SrCdGeSe4 (Ama2): calculated and measured properties

### Band gap
| source | value | notes |
|---|---|---|
| measured | 1.9 eV | orthorhombic |
| HLE17 | 2.01 eV | calculated |
| GLLB-SC | 2.70 eV | calculated |
| LDA | 1.39 eV | calculated |
| r2SCAN | 1.87 eV | calculated |
| r2SCAN+rVV10 | 1.79 eV | calculated |
| DD-RSH-CAM | 2.81 eV | calculated |
| PBEsol | 1.38 eV | calculated |
| HSE06 | 2.41 eV | calculated |